Calculations on hexagonal Mg2Ir3Zn (#194) with r2SCAN (remark: the magnetic order is undecided) yield a net magnetic moment of 0.00 μB/atom.
With r²SCAN+U, we obtain for cubic lithium hexafluoroferrate (#225) a net magnetic moment of 0.00 μB/atom.
With r2SCAN, we obtain for hexagonal HgZn3 (#194) a net magnetic moment of 0.00 μB/atom.
Calculations on Ag2HgBr4 (I-4) with r2SCAN yield a net magnetic moment of 0.00 μB/atom.